According to DFT-PBEsol, tetragonal Na2Mg2PAs (P4mm, #99) has an elastic stiffness c33 of 69.81 GPa, an elastic stiffness c44 of 16.44 GPa, a VRH Poisson's ratio of 0.251, a speed of sound (longitudinal, polycrystalline) of 5.146 km/s, a polycrystalline shear wave velocity of 2.968 km/s and a Debye temperature from elastic wave velocities of 350.6 K. According to DFT-HSE06, tetragonal YInAl2N4 (I-4, #82) has an elastic stiffness c33 of 174.6 GPa, an elastic stiffness c44 of 109.4 GPa, a VRH Poisson's ratio of 0.325, a speed of sound (longitudinal, polycrystalline) of 7.111 km/s, a polycrystalline shear wave velocity of 3.623 km/s and a Debye temperature from elastic wave velocities of 511.9 K. According to DFT-PBEsol, tetragonal NiZnAl (P42/mmc, #131) has an elastic stiffness c33 of 274.3 GPa, an elastic stiffness c44 of 62.64 GPa, a free-carrier plasma energy averaged over all directions of 6.449 eV, an in-plane Drude plasma frequency of 7.012 eV, an ωp ∥ c of 5.144 eV and an orientation-averaged ρλ product of 9.954 10⁻¹⁶ Ω m². At the DFT-PBEsol level, tetragonal Mg4RhNi (I422, #97) shows an elastic stiffness c33 of 121.6 GPa, an elastic stiffness c44 of 33.21 GPa, a VRH Poisson's ratio of 0.296, a speed of sound (longitudinal, polycrystalline) of 5.199 km/s, a polycrystalline shear wave velocity of 2.801 km/s and a Debye temperature from elastic wave velocities of 358.6 K. According to DFT-HSE06, LaPd2GeSi (I4mm) has an elastic stiffness c33 of 186.9 GPa, an elastic stiffness c44 of 61.29 GPa, a VRH Poisson's ratio of 0.309, a speed of sound (longitudinal, polycrystalline) of 4.883 km/s, a polycrystalline shear wave velocity of 2.569 km/s and a Debye temperature from elastic wave velocities of 321.8 K. According to DFT-PBEsol, trigonal ScAgSe2 (P-3m1, #164) has an elastic stiffness c33 of 121.3 GPa, an elastic stiffness c44 of 19.25 GPa, a VRH Poisson's ratio of 0.349, a speed of sound (longitudinal, polycrystalline) of 4.203 km/s, a polycrystalline shear wave velocity of 2.024 km/s and a Debye temperature from elastic wave velocities of 246.3 K. According to HSE03, LaIr2B2N (I4/mmm) has an elastic stiffness c33 of 376.9 GPa, an elastic stiffness c44 of 96.34 GPa, a VRH Poisson's ratio of 0.313, a speed of sound (longitudinal, polycrystalline) of 5.623 km/s, a polycrystalline shear wave velocity of 2.936 km/s and a Debye temperature from elastic wave velocities of 419.6 K. At the DFT-PBEsol level, tetragonal Ca2RhCuN (P4/mmm, #123) shows an elastic stiffness c33 of 359.4 GPa, an elastic stiffness c44 of 31.40 GPa, a free-carrier plasma energy averaged over all directions of 4.611 eV, an in-plane Drude plasma frequency of 2.793 eV, an ωp ∥ c of 6.942 eV and an orientation-averaged ρλ product of 14.80 10⁻¹⁶ Ω m². According to DFT-PBEsol, trigonal RbMgInCl6 (P312, #149) has an elastic stiffness c33 of 17.77 GPa, an elastic stiffness c44 of 6.92 GPa, a VRH Poisson's ratio of 0.309, a speed of sound (longitudinal, polycrystalline) of 3.190 km/s, a polycrystalline shear wave velocity of 1.676 km/s and a Debye temperature from elastic wave velocities of 180.0 K. According to DFT-PBEsol, tetragonal Ba2PtCuN (P4/mmm, #123) has an elastic stiffness c33 of 262.5 GPa, an elastic stiffness c44 of 20.48 GPa, a VRH Poisson's ratio of 0.292, a speed of sound (longitudinal, polycrystalline) of 3.734 km/s, a polycrystalline shear wave velocity of 2.022 km/s and a Debye temperature from elastic wave velocities of 232.4 K. At the DFT-PBEsol level, hexagonal Mg3PtAl3Si2 (P-62m, #189) shows an elastic stiffness c33 of 148.6 GPa, an elastic stiffness c44 of 49.04 GPa, a VRH Poisson's ratio of 0.273, a speed of sound (longitudinal, polycrystalline) of 5.995 km/s, a polycrystalline shear wave velocity of 3.352 km/s and a Debye temperature from elastic wave velocities of 431.4 K. At the DFT-PBEsol level, tetragonal NbTiSi (I4/mmm, #139) shows an elastic stiffness c33 of 349.7 GPa, an elastic stiffness c44 of 99.54 GPa, a VRH Poisson's ratio of 0.284, a speed of sound (longitudinal, polycrystalline) of 6.961 km/s, a polycrystalline shear wave velocity of 3.824 km/s and a Debye temperature from elastic wave velocities of 509.9 K.